Calculated properties

GaF3(01-12) (5-fold-coordinated site), ligand transfer F* + SiCl4 → Cl* + SiFCl3, which hands Cl to a top Ga atom (originally bonded to 5 F; already with 2 Cl in place of as many F), 2.01 nm² cell; RPBE//r2SCAN+rVV10 (remark: r2SCAN+rVV10 missed its lab check on barriers; a higher saddle may lie on the way; other bonds change too); ΔE‡ from an intermediate 0.89 eV; TS energy relative to separated reactants 1.15 eV; transition-state energy relative to the adsorbed products 0.94 eV; overall activation barrier including product desorption (maximum energy increase from any state to a subsequent one) 1.15 eV
[Ti(PO4)(OH)3(H2O)]²⁻(aq) + H3PO4(aq) ⇌ [Ti(HPO4)2(OH)2(H2O)]²⁻(aq) + H2O, ligand, in any protonation state: phosphate; DLPNO-CCSD(T)/CBS//B3LYP-D4 plus ωB97M-V/SMD solvation with no outer waters (remark: not checked against measurements, and ωB97M-V/SMD's mean absolute error on binding constants is 9.3 log units); log K at 25 °C 13.6
amorphous Al2O3 on an amorphous InGaZnO4 substrate, O vacancy with 2 N in place of 2 O beside it (charge +6; 0.1 Å into the amorphous Al2O3 from the interface; nearest its centre are N at 0.4 Å, N at 0.9 Å and Al at 2.3 Å) in a stack; PBEsol on HSE06 geometries (remark: atoms' shifts narrowly missed their lab check; one small model of the interface; includes a wider rearrangement of the stack; an unsure alignment; atoms move off their sites); initial-state Al 2p BE with the defect minus that without it, for one atom 2.3 Å from the defect center 2.32 eV; initial-state O 1s BE with the defect minus that without it, for one atom 2.3 Å from the defect center 0.84 eV; initial-state O 1s BE with the defect minus that without it, for one atom 2.8 Å from the defect center 2.15 eV; initial-state O 1s BE with the defect minus that without it, for one atom 2.9 Å from the defect center 0.31 eV; initial-state In 3d BE with the defect minus that without it, for one atom 3.0 Å from the defect center 1.40 eV; initial-state O 1s BE with the defect minus that without it, for one atom 3.0 Å from the defect center 2.11 eV
reaction Rh(EtCp)(cod)* → Rh(cyclo[CCH2CH2CHCHCH2CH2CH])(EtCp)* + H* on Rh(211) precovered with 1.1 (EtCp) per nm², 1.78 nm² cell, cod: 1,5-cyclooctadiene; rev-vdW-DF2 (remark: DFT didn't follow the whole path); d_TS(C-H), breaking bond 1.55 Å; ν_imag of the transition state (magnitude, slab frozen) 763 cm⁻¹; total net Bader charge of the adsorbed species in the TS geometry -0.46 e; change in forward activation energy on including zero-point energy -0.19 eV
reaction Ru(chd)(CO)3* → Ru(chd)(CO)2* + CO* on Ru(0001) precovered with 3.8 CO per nm², 1.59 nm² cell, chd: 1,3-cyclohexadiene; harmonic transition-state theory on r2SCAN+rVV10//rev-vdW-DF2 (remark: the same calculation in rev-vdW-DF2 missed its lab check on clean surfaces' barriers; may be too fast, as any rise to the separated fragments isn't counted); log10(k_1/s⁻¹), forward step, T = 200 °C 12.1; log10(k_1/s⁻¹), forward step, T = 300 °C 12.4; log10(k_1/s⁻¹), forward step, T = 400 °C 12.6; log10 of the probability of reaction per impinging gas molecule at 300 °C, provided the layer does not block it 0.0
zinc blende GaAs (space group F-43m, cubic), H interstitial next to O incorporated on the As sublattice, charge 0, C3v symmetry, local vibrational mode: the 4th highest of 4; r²SCAN (remark: the cell may be too small; may lie within the host's longitudinal optical band); proportion of the vibrational mode's kinetic energy localised on the oxygen of the defect 0.60; kinetic energy fraction of the mode localized on the larger contributor of the 2 Ga neighbors at 2.00 Å from the defect O 0.02; fraction of the mode's kinetic energy on a Ga atom 2.00 Å from the defect's O atom (smaller fraction of 2 such atoms) 0.02; vibration angle of the defect's O atom from a ⟨111⟩ direction 0 degrees
TaB2 (space group P6/mmm, hexagonal), interstitial C diffusion; r2SCAN+rVV10 on rescaled r2SCAN geometries (remark: not checked against measurements; the real crystal is probably full of vacancies, unlike this ideal one); 3D migration energy barrier E_m without zero-point correction 0.85 eV; activation energy for three-dimensional migration including r2SCAN zero-point energy 0.81 eV
Nb2N (space group P-31m, trigonal), magnesium impurity atoms dissolved, rich limits set by the pure elements or spontaneous vacancies, ignoring other compounds; RPBE on r2SCAN geometries (remark: not checked against measurements); Q_int (equilibrium, Nb-rich, from the most stable site) 6.71 eV; Q_int (equilibrium, N-rich, from the most stable site) 7.93 eV
SiO2-covered Si(111) (model #2), O atom (bonded to 2 Si at 1.61 to 1.66 Å with an angle of 140°; 3.8 Å from the defect's centre; at the interface) at a Si dangling bond (backed by three Si, a centre of the Pb family) (charge 0; spin moment 1 μB; 1.6 Å into the Si from the interface) in a stack; HSE06 ΔSCF (remark: atoms' shifts narrowly missed their lab check; one small model of the interface; the mean of any spin-split line); O 1s BE shift (reference: mean peak position inside the amorphous SiO2, defect absent) -1.01 eV
4H-SiC, Ge incorporated on the Si sublattice next to B incorporated on the C sublattice, in its lowest form at each charge; r²SCAN (remark: the spin is unsure; not checked against measurements); defect relaxation volume in charge state +1 at E_F = E_VBM 7.4 Å3; relaxation volume in charge state +1 with the Fermi level at the conduction band minimum 7.8 Å3; linear strain dependence of the formation energy under in-plane biaxial tension on (001), defect charge +1, Fermi level pinned at the valence band edge -150 meV/%; strain sensitivity of the defect formation energy under [100] uniaxial tensile stress, signed minimum over orientations (q = +1, Fermi level at VBM) -67 meV/%; strain coefficient of the formation energy (tension positive) for uniaxial loading along [100] with free lateral relaxation, most positive over orientations, charge +1, Fermi level at E_V -56 meV/%
alpha-Bi2Te3, Sn incorporated on the Bi sublattice, with the pure elements as reservoirs; r2SCAN+rVV10 with HSE06 band edges (remark: not checked against measurements); defect formation energy E^f for a mid-gap Fermi level 0.16 eV; most stable charge state with the Fermi level at midgap -1 e
otherwise hydrogen-terminated Si(110) surface, band of the Si-H stretch of SiH bonded to Ge and two Si (one mode per cell) at the reacting site before the step Br* + H* → HBr(g) (at two bonded surface atoms (Ge-Br and Ge-H)), 1.3 nm² cell; PBEsol; harmonic frequency 2097 cm⁻¹
wurtzite AlN with Li on 8.33% of the cation sites and Ti on 16.7% of the cation sites, stress-free, one quasi-random Al36Ti8Li4N48 cell; HSE06 on r2SCAN+rVV10 geometries (remark: this method missed its lab check); computed energy gap (counting any defect levels) 2.08 eV
ordered In0.5Al0.5P (space group P-4m2, tetragonal), Mn incorporated on the In sublattice, in the growth that favours it most, with chemical potentials relative to the elements of -0.71 eV for Mn and -0.25 eV for In; r2SCAN with HSE06 band edges (remark: not checked against measurements); defect formation energy at the valence band maximum (q = +1) 0.88 eV; defect formation energy at the valence band maximum (q = 0) 1.06 eV; defect formation energy at the valence band maximum (q = -1) 1.74 eV; defect formation energy E^f for a mid-gap Fermi level 0.61 eV
wurtzite GaN (space group P6_3mc, hexagonal), H interstitial next to Sn incorporated on the Ga sublattice, charge +1, spin 1/2, about Cs symmetry, nucleus: N with 3 Ga at 1.95 to 1.96 Å and 1 Sn at 2.07 Å, 2.07 Å from the atom with the most spin, mean of 2 alike; DD-PBE0 on HSE06 geometries (remark: this charge is never the stable one); ¹⁴N Fermi contact hyperfine constant 27.2 MHz; ¹⁴N dipolar HFCC A_dip (A∥ = A_iso + 2A_dip) 5.10 MHz; e²Qq/h (¹⁴N) 0.61 MHz; site spin magnetisation (Voronoi-cell integration) 0.099 electrons
amorphous In-Ga-Zn oxide (In:Ga:Zn = 2:3:1), O atom (bonded to 2 In, 1 Ga and 1 Zn; to 2 In and 1 Zn without the defect; 2.67 Å from the defect) at an O vacancy holding one H (charge +1; as H on metal; the missing O was bonded to 1 In and 2 Ga; nearest metals Ga at 1.6 Å, In at 2.5 Å, Ga at 2.8 Å, Ga at 2.8 Å and In at 3.2 Å); r²SCAN (remark: such values missed their lab check; a learned potential made the glass; includes a lasting rearrangement of the glass); ¹⁷O quadrupole coupling C_Q (eQV_zz/h) -2.44 MHz; asymmetry η_Q of the quadrupole coupling tensor 0.88